Formula  System  Method  Remark  Defect-induced initial-state Si 2p CLS of a single atom at 4.7 Å from the centre of the defect [eV]  Defect-induced initial-state O 1s CLS of a single atom at 4.9 Å from the centre of the defect [eV]  Defect-induced initial-state Si 2p CLS of a single atom at 5.3 Å from the centre of the defect [eV]
SiO2 on Si(001) (model 3)  regular Si-Si bond with added 2 H (charge 0; 0.6 Å into the Si from the interface; nearest its centre are Si at 1.4 Å, O at 1.5 Å and O at 1.6 Å) in a stack  PBEsol on HSE06 geometries  atoms' shifts narrowly missed their lab check; one small model of the interface; atoms move off their sites; a lower structure may be missing  0.09  0.08  0.01